Calculations on AlZn2PN4 [Pmn2_1] with r2SCAN, without spin-orbit coupling, over all directions yield a mean electron mass of 0.35 electron masses.

Calculations on CaGaB2O5(OH) [Pna21] with r2SCAN, without spin-orbit coupling, over all directions yield a mean electron mass of 0.54 electron masses.

Calculations on ZnAlAsSe [P3m1] with HSE06 with spin-orbit coupling where it matters, over all directions yield a mean electron mass of 0.16 electron masses.

With HSE06 with spin-orbit coupling where it matters, over all directions, we obtain for ZrSe3 (zirconium triselenide) [P2_1/m] a mean electron mass of 0.36 electron masses.